Simulation summary

| compound | system | method | remark | result |
|---|---|---|---|---|
| aminated monoclinic HfO2(001) surface with 3.8 NH2 and 3.8 OH groups per nm² (all in bridging sites) | reaction MoCl5 → MoCl4* + Cl*, 1.06 nm² surface unit cell | r2SCAN+rVV10 | not checked against measurements; the slab has a lower form | ΔE, separated reactants → adsorbed products -1.95 eV |
| bare W(110) slab | reaction MoO2Br2 → MoO2Br* + Br* at a full inhibitor layer of bis(dimethylamino)dimethylsilane (bound by SiMe2(NMe2)2 → SiC4H12N* + C2H6N*; 1.3 per nm²), less one molecule per cell,, 1.48 nm² surface unit cell | optB88-vdW//r2SCAN+rVV10 | not checked against measurements; an unconfirmed saddle; other bonds change too | energy of the transition state with respect to the separated reactants -4.31 eV; inhibitor-induced shift in transition-state energy (inhibited minus uninhibited surface, each at its best site) 0.65 eV |
| TiN(100) (clean surface) | reaction C2H5* + H2 → C2H6 + H* at a full inhibitor layer of iodoethane (bound by EtI → C2H5* + I*; 1.7 per nm²), 1.78 nm² supercell, gas pressure 10 Pa | transition-state theory on r2SCAN+rVV10 | this method missed its lab check on layers' densities and losses; the loss may only thin the layer | log10 of net reaction events per site per second at 150 °C, disregarding competing reactions -3.2; log10 of net reaction events per site per second at 250 °C, disregarding competing reactions -2.2; log10 of net reaction events per site per second at 350 °C, disregarding competing reactions -1.5; log10 of net reaction events per site per second at 450 °C, disregarding competing reactions -1.0 |
| bare Cu(111) slab | reaction AlEt3 → C6H14Al* + H* (by C-H scission; AlEt3 = triethylaluminium) at a full inhibitor layer of aniline (bound by aniline → C6H6N* + ½ H2; 5.4 per nm²), 1.48 nm² surface unit cell | rev-vdW-DF2//r2SCAN+rVV10 | not checked against measurements; from a constrained structure, not a true saddle | energy of the transition state with respect to the separated reactants 3.81 eV; activation barrier from the adsorbed state 4.31 eV; inhibitor-induced shift in transition-state energy (inhibited minus uninhibited surface, each at its best site) 3.89 eV |